Simulation summary

compound & system & functional & remark & G_ads (harmonic), 10 Pa, 200 °C [eV] & G_ads (harmonic), 10 Pa, 300 °C [eV] & G_ads (harmonic), 10 Pa, 400 °C [eV] \\
\hline
BCl3 adsorbed on Mo(321) & - & optB88-vdW//rev-vdW-DF2 & the same calculation in rev-vdW-DF2 missed its lab check on binding energies; some starts fell apart, so it may be short-lived & -1.10 & -0.85 & -0.61 \\
HCHO adsorbed on Mo/Si-terminated tetragonal MoSi2(110) & - & optB88-vdW//rev-vdW-DF2 & the same calculation in rev-vdW-DF2 missed its lab check on binding energies & -0.56 & -0.29 & -0.02 \\
AlH2(acac) adsorbed on Ru(0001) & acac: acetylacetonate & r2SCAN+rVV10//rev-vdW-DF2 & the same calculation in rev-vdW-DF2 missed its lab check on binding energies & -2.63 & -2.34 & -2.06 \\
SiI2 adsorbed on the Si-terminated CoSi2(111) surface & - & rev-vdW-DF2 & this method missed its lab check on binding energies & -1.07 & -0.80 & -0.53 \\
C6H6 adsorbate on (021)-oriented C49 TiSi2 terminated by its Si plane (lattice constants a < c < b) & - & rev-vdW-DF2 & this method missed its lab check on binding energies & 0.62 & 0.84 & 1.06 \\